DFT results

wurtzite zinc monoxide (#186), N(O) defect, charge +1, spin 1, about C1 symmetry, nucleus: Zn with 3 O at 1.92 Å and 1 N at 2.19 Å, 2.19 Å from the atom with the most spin, mean of 2 alike by DD-PBE0 on HSE06 geometries (remark: this charge is never the stable one) → ⁶⁷Zn electric quadrupole coupling e²qQ/h 47.1 MHz, local spin population from Voronoi analysis 0.052 electrons
indium gallium zinc oxide (#10), V(In) defect, Ga and Zn ordered in rows, charge 0, spin 1/2, on the In site with 6 O at a mean 2.19 Å, about C1 symmetry, nucleus: Zn with 5 O at 1.92 to 2.22 Å, 2.99 Å from the atom with the most spin by r2SCAN on HSE06 geometries (remark: the state is in doubt) → ⁶⁷Zn electric quadrupole coupling e²qQ/h 22.5 MHz, local spin population from Voronoi analysis 0.003 electrons